{"compound": "AuBe5-type GdCu5", "method": "r2SCAN", "remark": "metallic, and in good metals electrons carry most of the heat", "K/G": 3.38, "longitudinal speed of sound [km s⁻¹]": 4.27, "vt [km s⁻¹]": 1.97, "Debye sound velocity vD [km s⁻¹]": 2.22, "Debye temperature θD [K]": 272, "theoretical minimum κL [W/(m·K)]": 0.77}
{"compound": "Y-Os compound Y3Os", "space_group": "Pnma, no. 62", "method": "r2SCAN", "remark": "metallic, and in good metals electrons carry most of the heat", "K/G": 2.15, "longitudinal speed of sound [km s⁻¹]": 3.92, "vt [km s⁻¹]": 2.10, "Debye sound velocity vD [km s⁻¹]": 2.34, "Debye temperature θD [K]": 233, "theoretical minimum κL [W/(m·K)]": 0.50}